Simulation summary

Calculations on tetragonal Ge2InPt7 (space group I4/mmm) with r²SCAN yield a volume-normalised absorption cross-section of a small spherical particle in water over 400–700 nm of 15 μm²/μm³ and a volume-normalised absorption cross-section of a small spherical particle in water over 700–1350 nm of 4.4 μm²/μm³. Calculations on cubic In4Pt13Sc6 (space group Im-3m) with r²SCAN yield a volume-normalised absorption cross-section of a small spherical particle in water over 400–700 nm of 12 μm²/μm³ and a volume-normalised absorption cross-section of a small spherical particle in water over 700–1350 nm of 5.7 μm²/μm³. With r²SCAN, we obtain for hexagonal Al3IrNiPtZr3 (space group P-6) a volume-normalised absorption cross-section of a small spherical particle in water over 400–700 nm of 13 μm²/μm³ and a volume-normalised absorption cross-section of a small spherical particle in water over 700–1350 nm of 3.9 μm²/μm³. Calculations on monoclinic CaRhSr3 (space group C2/m) with r²SCAN yield a volume-normalised absorption cross-section of a small spherical particle in water over 400–700 nm of 40 μm²/μm³ and a volume-normalised absorption cross-section of a small spherical particle in water over 700–1350 nm of 8.6 μm²/μm³.